Computed values

## LaCu$_{4}$Al$_{8}$ (C2/m), aluminum-site cadmium (14-fold site), substituted fraction x = 1/16
r2SCAN meta-GGA results
cell length a: 10.28 Å
lattice parameter b: 8.882 Å
c-axis lattice parameter: 5.165 Å
average nearest-neighbor distance at the 14-coordinate dopant site: 2.938 Å
ΔV$_{atom}$/V$_{atom}$: 1.326 %

## Li$_{4}$HF$_{3}$ (Pm$\bar{3}$m), fluorine-site chlorine, substituted fraction x = 1/12
DFT (PBEsol) results
cell length a: 4.105 Å
average nearest-neighbor distance at the 6-coordinate dopant site: 2.240 Å
ΔV$_{atom}$/V$_{atom}$: 7.733 %

## MoPd$_{4}$ (I4/m)
r2SCAN meta-GGA results
cell length a: 6.205 Å
c-axis lattice parameter: 3.846 Å

## URuGa$_{5}$ (P4/mmm), ruthenium-site gold, 25% Au doping
DFT (PBEsol) results
remark: not the ground state
cell length a: 4.290 Å
average nearest-neighbor distance at the 8-coordinate dopant site: 2.593 Å

## Cd$_{6}$ZnS$_{4}$Se$_{3}$ (R3m), sulfur-site phosphorus (site 3 of 4), substituted fraction x = 1/12
r2SCAN meta-GGA results
cell length a: 4.167 Å
c-axis lattice parameter: 72.51 Å
average nearest-neighbor distance at the 4-coordinate dopant site: 2.502 Å
ΔV$_{atom}$/V$_{atom}$: 0.017 %

## Heusler TiCo2Al (Fm-3m), Nb substituting for Ti, 1 in 8
r2SCAN meta-GGA results
cell length a: 5.819 Å
average nearest-neighbor distance at the 8-coordinate dopant site: 2.530 Å
ΔV$_{atom}$/V$_{atom}$: 1.031 %

## ZnGa$_{3}$Al$_{12}$ (P4/mmm), aluminum-site germanium (site 3 of 5), substituted fraction x = 1/24
r2SCAN meta-GGA results
cell length a: 3.952 Å
c-axis lattice parameter: 16.54 Å
average nearest-neighbor distance at the 12-coordinate dopant site: 2.869 Å
ΔV$_{atom}$/V$_{atom}$: 0.583 %

## CdHg$_{2}$S$_{2}$Se (Cmc2$_{1}$), sulfur-site phosphorus, substituted fraction x = 1/12
r2SCAN meta-GGA results
cell length a: 12.69 Å
lattice parameter b: 7.316 Å
c-axis lattice parameter: 6.949 Å
average nearest-neighbor distance at the 4-coordinate dopant site: 2.461 Å
ΔV$_{atom}$/V$_{atom}$: -0.229 %

## β-ZrSi (Cmcm), Ti substituting for Zr, 1 in 12
r2SCAN meta-GGA results
cell length a: 3.753 Å
lattice parameter b: 9.904 Å
c-axis lattice parameter: 3.746 Å
average nearest-neighbor distance at the 7-coordinate dopant site: 2.733 Å
ΔV$_{atom}$/V$_{atom}$: -1.206 %

## TaTe$_{4}$ (C2/c)
DFT (PBEsol) results
cell length a: 9.202 Å
lattice parameter b: 9.221 Å
c-axis lattice parameter: 6.779 Å

## YMnAlS$_{4}$ (Imma)
r2SCAN meta-GGA results
remark: not the ground state
cell length a: 7.485 Å
lattice parameter b: 7.562 Å
c-axis lattice parameter: 10.57 Å

## Cd5ZnS3Se3 (Pm)
r2SCAN meta-GGA results
cell length a: 7.269 Å
lattice parameter b: 4.168 Å
c-axis lattice parameter: 10.29 Å